Computed values

compound & space group & case & functional & remark & result \\
\hline
ordered AlP₀.₂₅As₀.₇₅ & Pmm2 & biaxially strained by -2.4% in the (001) plane, cell otherwise fixed & PBEsol & doubtful & directionally averaged hole effective mass (harmonic mean) 0.274 m0 \\
BaAlSiH & P3m1 & -1% isotropic strain within the (0001) plane & LDA & - & directionally averaged hole effective mass (harmonic mean) 0.516 m0; energy relative to the unstrained structure 1.940 meV per atom; direction-averaged in-plane stress σ_ip (positive for tension) -1.593 GPa \\
pre-perovskite PTO & - & -1.5% isotropic strain within the (110) plane & PBE & doubtful & directionally averaged hole effective mass (harmonic mean) 1.259 m0 \\
Y₂In₃BN₆ & Cm & - & PBE & doubtful & directionally averaged hole effective mass (harmonic mean) 1.320 m0 \\
Sc2Se2Te & - & sheet, -0.75% biaxial strain in its plane & GLLB-SC & - & directionally averaged hole effective mass (harmonic mean) 0.351 m0 \\
cubic LaAlO3 & Pm-3m & +3% uniaxial strain along [110] & PBE & - & directionally averaged hole effective mass (harmonic mean) 0.935 m0; energy relative to the unstrained structure 9.443 meV per atom; uniaxial stress (tension positive) 9.049 GPa \\
MgZn6O7 & Imm2 & +3% biaxial strain in the (001) plane, other dimensions held & PBE & - & directionally averaged hole effective mass (harmonic mean) 0.483 m0; energy relative to the unstrained structure 16.94 meV per atom; direction-averaged in-plane stress σ_ip (positive for tension) 7.103 GPa \\
Cd₂WMoO₈ & P2 & uniaxially strained by +2.4% along [001] & PBE+rVV10L & doubtful & directionally averaged hole effective mass (harmonic mean) 1.730 m0 \\
PbMnCl₂I₂ & - & atomically thin sheet, +4.8% in-plane biaxial strain & PBEsol & - & directionally averaged hole effective mass (harmonic mean) 2.103 m0; maximum atom-resolved spin moment 4.429 μB; energy relative to the unstrained structure 20.93 meV per atom; mean in-plane 2D stress (positive = tensile) 1.365 N/m \\
Zn₃S₂Se & I-4m2 & -1% isotropic strain within the (001) plane & GLLB-SC & - & directionally averaged hole effective mass (harmonic mean) 0.373 m0 \\
Pb₂SnTiO₆ & P4/mmm & - & PBE & - & directionally averaged hole effective mass (harmonic mean) 1.533 m0 \\
Ge2SbGaS5 & P3m1 & - & LDA & doubtful: the gap is so narrow that the bands may be inverted & directionally averaged hole effective mass (harmonic mean) 0.632 m0 \\
ordered Si₂.₇₅Ge₀.₂₅N₄ & P1 & - & GFN1-xTB (tight binding) & doubtful & directionally averaged hole effective mass (harmonic mean) 2.477 m0 \\
HfSn2SiO8 & Pm & - & PBEsol & - & directionally averaged hole effective mass (harmonic mean) 1.682 m0 \\
SrTiO3 & R3m & - & PBEsol & - & directionally averaged hole effective mass (harmonic mean) 1.108 m0 \\
ordered Hf₀.₂₅Ti₀.₇₅O₂ & C2/m & applied [001]–[010] shear of +3.6% & r2SCAN & - & directionally averaged hole effective mass (harmonic mean) 2.392 m0; energy relative to the unstrained structure 5.454 meV per atom; shear stress τ 4.433 GPa \\